First-principles data

Compound, Space group, Case, Method, Remark, Formation energy [eV per atom], expt.
Zn-Ti-Pt compound ZnTiPt2, Fm-3m, -, PBE, -, -0.74, -
strontium copper tin selenide (SrCu2SnSe4), Ama2, -, PBE, -, -0.71, -
scandium gallium phosphide (ScGaP2), P3m1, -, PBEsol, -, -0.61, -
CaSnTi2O6, P4/mmm, -, PBE, -, -2.64, -
InGa4P2Sb3, R3m, -, PET-OMat-S (machine-learned potential), -, -0.18, -
Ga2AlAs2P, I-4m2, -, r2SCAN, doubtful: it includes the strain energy of another functional's geometry, -0.52, -
GeC2O6, C2, -, vdW-DF-cx, -, -1.16, -
yttrium silver vanadium oxide (Y2Ag2V3O10), I4/mmm, -, PBE+U, -, -2.45, -
RuCoPd2Si8, P2/m, -, r2SCAN, doubtful: it includes the strain energy of another functional's geometry, -0.28, -
WNbS2Se2, P3m1, -, optB88-vdW, -, -0.94, -
WMoSe2Te2, P3m1, -, PBE+D3(BJ), -, -0.38, -
Hf2SSe3, P3m1, -, PET-OMAD-S (machine-learned potential), doubtful: it includes the strain energy of another functional's geometry, -1.39, -
lanthanum chromium germanide (LaCrGe3), P63/mmc, -, PBE, -, -0.45, -
Sn2Ge3Si3, P3m1, -, LDA, -, 0.11, -
nickel sulfide (Ni3S4), Fd-3m, -, PBE, doubtful: it includes the strain energy of another functional's geometry, -0.37, formation enthalpy = -301.2 kJ/mol (298 K)
Sn4S2SeTe, Pm, -, LDA, -, -0.38, -
In2TeS, Fmmm, -, LDA, doubtful: it includes the strain energy of another functional's geometry, -0.38, -
indium aluminum arsenide (In2AlAs3), P3m1, -, PBE, -, -0.31, -
PbZnSeTe, R3m, -, PBE, -, -0.40, -
Co2P2S3Se3, R3, -, rev-vdW-DF2, -, -0.29, -
Zr6CN5, C2/m, -, PET-OMAD-S (machine-learned potential), -, -1.83, -
Ga3AsSb2, P3m1, -, r²SCAN+D3(BJ)-ATM, -, -0.24, -
Nb2W2Se7Te, Cm, -, PBE+D3(BJ), -, -0.64, -
SnSi2O6, C222, -, PBE, doubtful: it includes the strain energy of another functional's geometry, -2.29, -
tungsten chromium oxide (W2CrO9), Cmmm, -, PBE, -, -1.81, -
potassium silver titanium fluoride (K2AgTiF6), Fm-3m, -, r²SCAN+rVV10, doubtful: it includes the strain energy of another functional's geometry, -2.88, -
W-Ru compound WRu3, P63/mmc, -, PET-OMat-S (machine-learned potential), -, -0.07, -
Ba5Nb4MnO15, R-3m, -, PBE+U, -, -3.18, -
Ga2Al3As4P, R3m, -, PBE, -, -0.44, -
Mg3CdZn2Se6, P3m1, -, PBE, doubtful: it includes the strain energy of another functional's geometry, -0.95, -
Ga7P4Sb3, Cm, Cm order with 57% unlike pairs, PBE+D4, doubtful: it includes the strain energy of another functional's geometry, -0.21, -
Al3B5N8, Cm, -, PET-MAD-S 1.6 (machine-learned potential), -, -1.06, -